DFT results

When AlSnN (space group Pmn21) is calculated with r2SCAN+rVV10, the calculated energy gap is 0.00 eV.
We ran a test of r2SCAN's magnetic order (no splitting calculated) on RuBiO₄ (space group P2₁) (remark: not an altermagnet) and found that its mean AM spin splitting at the HSE06 level is 0.000 eV.
When CrTi₃C (space group P2₁/m) is calculated with DFT-r2SCAN, the magnetic moment per atom is 0.00 μ_B/atom.
We ran DFT-r2SCAN on AlIr₂Mn₄B₂ (space group Cmmm) and found that its ρ is 10.41 g/cm3, its energy relative to the most stable decomposition products is 81 meV/atom, its energy of cohesion is 5.29 eV per atom and its N(E_F) is 0.32 per eV per atom.
When ScSrO (space group Cmcm) is calculated with DFT-PBEsol (remark: the magnetic order is undecided), the magnetic moment per atom is 0.08 μ_B/atom.
When SnTl₄S₃ (space group Cm) is calculated with r2SCAN+rVV10, the calculated energy gap is 0.42 eV.
When RuZrCu₂O₆ (space group P1) is calculated with DFT-r2SCAN, the volume is 11.3 Å³ per atom.
When Ti₉Cs₃₃O₃₄ (space group R3) is calculated with r2SCAN+U, the maximum local magnetic moment is 0.01 μB.
We ran DFT-r2SCAN on the (101) surface of Sr2MgGe2O7 (space group P-421m) and found that its ionization potential is 5.64 eV.
When Fe₅Nb₄Sb₄ (space group P-43m) is calculated with DFT-r2SCAN, the maximum local magnetic moment is 2.06 μB, the J_s is 0.11 T and the Fermi-level spin polarization magnitude is 11 %.
We ran r2SCAN+U on Au5VO4 (space group P-1) and found that its formation energy is -0.82 eV per atom.
When Mn₂TcC (space group Pnma) is calculated with DFT-PBEsol, the volume is 9.8 Å³ per atom.